First-principles data

Crystal & Space group & System & Theory & Remark & Result \\
\hline
Sr$_{2}$Ca$_{2}$SbBiO & I4mm & point defect As$_{Bi}$, site fraction 1/5 & BEEF-vdW & doubtful: it includes the strain energy of another functional's geometry & ΔE$_{sub}$ -0.62 eV \\
Ca5Au4In & P4/mmm & - & HSE06 & doubtful: it includes the strain energy of another functional's geometry & formation energy -0.65 eV/atom \\
silver aluminum sulfide & P3m1 & point defect Hf$_{Ag}$, site fraction 1/9 & GGA-PBEsol & - & ΔE$_{sub}$ 0.41 eV \\
Pd$_{5}$Au$_{4}$Bi & P4/mmm & - & HISS & - & theoretical bandgap energy 0.00 eV \\